DFT-PBEsol gives the (11-20) La2 Mg1 Mn1 O6 surface (R-3) (thickness t = 11.0 Å) (remark: doubtful: the result may have an error that comes from the set-up or the analysis) a highest spin moment of any atom of 2.444 μ_B. DFT-r2SCAN gives PrTeCl (P4/nmm) a highest spin moment of any atom of 1.920 μ_B. HSEsol predicts that a film, in (110) orientation, of Ir1 Rh1 W2 (thickness ~8 Å, Co replacing the outermost Rh atoms) (remark: doubtful) has a highest spin moment of any atom of 1.788 μ_B. mBJ predicts that a neutral La vacancy (next to 6 Se) in La4SSe5 (Immm) (30-atom cell) has a highest spin moment of any atom of 0.112 μ_B. DFT-PBEsol predicts that Lu_V in barium orthovanadate (R-3m) (sublattice concentration 1/4) (remark: doubtful: two programs disagree under PBEsol) has a highest spin moment of any atom of 0.519 μ_B. MVS predicts that PuI3 (Cmcm) has a highest spin moment of any atom of 4.991 μ_B. DFT-PBEsol gives a (11-20) slab of potassium hexafluoroosmate(V) (R-3) (thickness t = 7.5 Å) a highest spin moment of any atom of 2.073 μ_B. TASK predicts that the (100) Cr2 O6 Re1 surface (P42/mnm) (thickness t = 9.0 Å) has a highest spin moment of any atom of 3.092 μ_B. DFT-r2SCAN predicts that Ti_Na⁰ in sodium hexatitanate (C2/m) (42-atom host supercell) has a highest spin moment of any atom of 1.290 μ_B. MS-B86bl gives Sb_Mg in Mg6 O8 Ti1 (Fm-3m) (sublattice concentration 1/24) a highest spin moment of any atom of 0.365 μ_B. SOGGA11 predicts that Cd1 Cl4 Cu1 H8 O4 (P-1) has a highest spin moment of any atom of 0.606 μ_B. DFT-HSE06 gives Br4 Cl2 Ru1 Tl2 (C2/m) a highest spin moment of any atom of 1.625 μ_B.